Within r2SCAN+rVV10, HgGa4As4Se [R3m] is found to have a computed band gap E$_g$ of 0.56 eV.
Within r2SCAN with HSE06 band edges, an iridium vacancy defect in skutterudite iridium triarsenide (remark: further charges may be stable) is found to have a number of unpaired electrons in the -2 charge state of 1 and a number of unpaired electrons in the -3 charge state of 0.00.
Within r²SCAN, a neutral indium vacancy defect in Y$_4$IrIn [F$\bar{4}$3m, no. 216] (In-rich) is found to have a defect formation enthalpy ΔH$_f$ of 2.62 eV.
Scandium incorporated on the cerium sublattice in cubic ceria was studied in HSE06 (remark: the host may rearrange around Sc_Ce(+1)), where its trap level E$_t$ − E$_v$ (-1/+1) equals 0.79 eV and its trap depth E$_c$ − E$_t$ (-1/+1) equals 2.73 eV.
a (0 1 $\bar{1}$)-oriented C$_{12}$H$_{12}$Br$_2$N$_2$Zn surface [P$\bar{1}$, no. 2] (outermost layer Br, subsurface H, H (out of 3 H), half a layer of C, C, ZnH (out of ZnCH$_2$), N, H, CBr, CH$_2$ (out of CH$_3$) and 2 C, from the bulk band edges) was studied in HSE06, where its E$_{vac}$ − E$_{VBM}$ equals 7.40 eV.
Within r2SCAN with HSE06 band edges, an interstitial hydrogen atom in In$_6$WO$_{12}$ [R$\bar{3}$, no. 148] (remark: further charges may be stable) is found to have a trap level E$_t$ − E$_v$ (0/+1) of 3.53 eV and a trap depth E$_c$ − E$_t$ (0/+1) of 0.17 eV.
A statistically disordered mixed crystal of ZrS$_{1.744}$O$_{0.256}$ [P$\bar{3}$m1, no. 164] was studied in r2SCAN+rVV10, where its E$_{mix}$ equals 14.0 meV/atom, its ΔH$_{mix}$/[x(1 − x)] equals 0.188 eV per shared site, its mass per unit volume equals 3.76 g/cc and its relative excess volume V^E/V$_{Vegard}$ equals 3.2 %.
An indium vacancy defect in In$_4$AsP$_3$ [P$\bar{4}$3m, no. 215] was studied in r2SCAN+rVV10 with HSE06 band edges, where its trap level E$_t$ − E$_v$ (+1/+3) equals 0.12 eV, its trap depth E$_c$ − E$_t$ (+1/+3) equals 1.02 eV, its trap level E$_t$ − E$_v$ (-3/-2) equals 0.86 eV and its trap depth E$_c$ − E$_t$ (-3/-2) equals 0.28 eV.
Within r2SCAN+rVV10 with HSE06 band edges, lithium incorporated on the zinc sublattice in Cd$_4$ZnTe$_5$ [R3m, no. 160] is found to have a trap level E$_t$ − E$_v$ (-1/0) of 0.06 eV and a trap depth E$_c$ − E$_t$ (-1/0) of 1.51 eV.
Nitrogen incorporated on the oxygen sublattice in indium antimonate (InSbO$_4$) [P2$_1$/c, no. 14] (site 4e at 0.36 0.71 0.67) was studied in HSE06 (remark: further charges may be stable), where its trap level E$_t$ − E$_v$ (-1/0) equals 2.28 eV and its trap depth E$_c$ − E$_t$ (-1/0) equals 0.46 eV.
Within r²SCAN, a (1 0 0)-oriented Gd$_3$ONSe$_2$ surface [C2/m, no. 12] (outermost layer Se, subsurface Gd) is found to have a local moment on the gadolinium atoms nearest the surface of 6.83 μB.
Within r²SCAN, C on As's site next to Cu on Ga's site in zinc-blende GaAs [F-43m] is found to have an E$_{rel}$ (lowest found at r = 4.7 Å, q = -3, zero at the nearest pair) of -0.33 eV.